First-principles data

Calculations on Ga$_{3}$InAs$_{2}$Sb$_{2}$ [P3m1, #156] (ε$_{biax}$ = +1.6% in the (0001) plane) with DFT-PBE yield a wavenumber of the lowest-lying optical phonon at the Brillouin zone centre (negative if imaginary) of 31.54 cm-1.
Calculations on GaAlO$_{3}$ [R3c, #161] (biaxially strained by +2% in the (11-20) plane, cell otherwise fixed) with DFT-PBEsol yield a wavenumber of the lowest-lying optical phonon at the Brillouin zone centre (negative if imaginary) of 174.3 cm-1, an orientationally averaged electronic relative permittivity ε$_{r}$,∞ of 3.891 and an isotropically averaged refractive index n(λ → ∞) of 1.973.
Calculations on BiNb$_{2}$TaO$_{10}$ [Amm2, #38] with PET-OMat-S+D3(BJ) (machine-learned potential) yield a wavenumber of the lowest-lying optical phonon at the Brillouin zone centre (negative if imaginary) of -38.86 cm-1.
With MACE-MPA-0 (machine-learned potential), we obtain for Mn4HgPb [P-6m2] (remark: not the ground state) a wavenumber of the lowest-lying optical phonon at the Brillouin zone centre (negative if imaginary) of -37.68 cm-1.
With DFT-PBE, we obtain for wurtzite aluminium antimonide [P6$_{3}$mc, #186] (ε$_{biax}$ = +1.2% in the (0001) plane) a wavenumber of the lowest-lying optical phonon at the Brillouin zone centre (negative if imaginary) of 47.66 cm-1.
With DFT (r2SCAN), we obtain for Nb$_{3}$Ca$_{2}$NaO$_{10}$ [P4/mmm, #123] a wavenumber of the lowest-lying optical phonon at the Brillouin zone centre (negative if imaginary) of -136.8 cm-1.
Calculations on Ga [Cmce] (at 4 GPa) with PET-OMat-S (machine-learned potential) yield a wavenumber of the lowest-lying optical phonon at the Brillouin zone centre (negative if imaginary) of 73.32 cm-1.
Calculations on arsenic(III) iodide (AsI$_{3}$) [R-3, #148] with rev-vdW-DF2 yield a wavenumber of the lowest-lying optical phonon at the Brillouin zone centre (negative if imaginary) of 42.56 cm-1.
With PET-OMAD-S (machine-learned potential), we obtain for BaCu2PBr [I4mm] a wavenumber of the lowest-lying optical phonon at the Brillouin zone centre (negative if imaginary) of 35.26 cm-1.
Calculations on LiSbTe$_{2}$ [P-3m1, #164] (under uniaxial strain of -1% in the [0001] direction) with vdW-DF-cx yield a wavenumber of the lowest-lying optical phonon at the Brillouin zone centre (negative if imaginary) of 66.70 cm-1.
Calculations on Cd$_{2}$SSe [R3m, #160] (ε$_{biax}$ = +0.5% in the (0001) plane) with DFT-PBEsol yield a wavenumber of the lowest-lying optical phonon at the Brillouin zone centre (negative if imaginary) of 38.24 cm-1.
With DFT-PBEsol, we obtain for Co2P [Fm-3m] a wavenumber of the lowest-lying optical phonon at the Brillouin zone centre (negative if imaginary) of 310.2 cm-1.